Computed values

Formula, System, Theory, Remark, Activation barrier relative to the adsorbed state [eV], Transition state energy with respect to the separated reactants [eV], Reverse barrier from the adsorbed products [eV]
fluorinated (1̄11) facet of m-HfO₂ carrying 18.3 F per square nanometre, "ligand transfer F* + Sn(acac)2 → acac* + SnF(acac), which hands acac to a top Hf atom (originally bonded to 5 F and 3 O), 1.31 nm² cell", r²SCAN+rVV10, "this method missed its lab check on barriers; a lower path may exist; crowded by its periodic images; the starting site has a lower form; the surface is metastable, as it has a lower form", 0.25, -0.58, 1.39